DFT results

Formula; Case; Method; Remark; Result
Cu₂O(100) model of the Cu native oxide, with 5.6 bridging OH sites per nm²; "reaction Si(nPr)(OMe)3 → Si(nPr)(OMe)2* + OMe* (with one of the surface's OH pulled off it and onto the Si in the product's settled form, so that the unit has no bond to the surface; Si(nPr)(OMe)3 = trimethoxy(propyl)silane), 1.43 nm² periodic slab model"; optB88-vdW//r2SCAN+rVV10; "not checked against measurements; a product has no bond to the surface, and might desorb"; reaction energy (from the separated reactants to the adsorbed products, with the surface annealed) -1.29 eV
bare Cu(111); "reaction C2H2N3* + H2O → triazole + OH* at a full inhibitor layer of 1,2,4-triazole (bound by triazole → C2H2N3* + ½ H2; 5.4 per nm²), 1.48 nm² cell"; rev-vdW-DF2//r2SCAN+rVV10; r2SCAN+rVV10 missed its lab check on layers' densities and losses; reaction energy (from the separated reactants to the separated products) 0.47 eV
bare TiN(100); "reaction C2F3O2* → CF3* + CO2 at a full inhibitor layer of CF3COOH (bound by CF3COOH → C2O2F3* + ½ H2; 5.6 per nm²), 1.78 nm² cell"; RPBE//r2SCAN+rVV10; r2SCAN+rVV10 missed its lab check on layers' densities and losses; "reaction energy (to the adsorbed products) 2.25 eV; reaction energy (to the separated products) 1.28 eV; desorption energy of the gaseous product -0.97 eV"
native oxide of Co metal (wurtzite CoO(0001) model, 5.7 bridging OH groups per nm²); reaction Mo(NtBu)2(NMe2)2 → Mo(NtBu)2(NMe2)* + NMe2* (Mo(NtBu)2(NMe2)2 = bis(tert-butylimido)bis(dimethylamido)molybdenum), 1.40 nm² periodic slab model; optB88-vdW//r2SCAN+rVV10; "not checked against measurements; this method nearly closes the oxide's gap"; reaction energy (from the separated reactants to the adsorbed products) -1.73 eV
Si(110) covered by a monolayer of hydrogen (one atom bound to each uppermost Si); reaction Si-H* + HfCp(NMe2)3 → Si-Hf(NMe2)3* + CpH (HfCp(NMe2)3 = (cyclopentadienyl)tris(dimethylamido)hafnium), 1.25 nm² periodic slab model; rev-vdW-DF2//r2SCAN+rVV10; not checked against measurements; reaction energy (from the separated reactants to the separated products) 0.70 eV
amorphous HfO₂ surface bearing 6.7 OH groups per nm²; "reaction C2H6ClOSi* + H* → C2H7ClOSi at a full inhibitor layer of dichlorodimethylsilane (bound by SiMe2Cl2 + H* → SiC2H6Cl* + HCl; 3.3 per nm²), 1.19 nm² periodic slab model"; ωB97M-V//r2SCAN+rVV10; "r2SCAN+rVV10 missed its lab check on layers' densities and losses; one patch of a glass that a learned potential made"; "reaction energy (to the adsorbed products) 0.65 eV; reaction energy (to the separated products) 1.74 eV; desorption energy of the gaseous product 1.09 eV"
clean (0001) facet of Ru; "reaction C3H7O* + H2O → iPrOH + OH* at a full inhibitor layer of isopropanol (bound by iPrOH → C3H7O* + ½ H2; 3.8 per nm²), 1.57 nm² periodic slab model"; RPBE//r2SCAN+rVV10; "r2SCAN+rVV10 missed its lab check on layers' densities and losses; a structure isn't fully relaxed"; "reaction energy (from the separated reactants to the adsorbed products) 0.34 eV; reaction energy (from the separated reactants to the separated products) -0.36 eV; desorption energy of the gaseous product -0.70 eV"
clean (111) facet of Ir; "reaction RuCp2 → C10H9Ru* + H* (by C-H scission; RuCp2 = bis(cyclopentadienyl)ruthenium), 1.02 nm² periodic slab model"; RPBE//r2SCAN+rVV10; not checked against measurements; reaction energy (from the separated reactants to the adsorbed products, with the surface annealed) 0.55 eV